[r2SCAN+rVV10] wurtzite AlN in which Zn replaces 4.17% of the cations and O replaces 4.17% of the anions, cell and ions relaxed to zero stress, single Al₄₆Zn₂N₄₆O₂ SQS cell: effective CN of Al = 4.0, d_mean(Al), bond length = 1.886 Å, effective CN of Zn = 3.7, d_mean(Zn), bond length = 1.994 Å, effective CN of N = 4.0, d_mean(N), bond length = 1.889 Å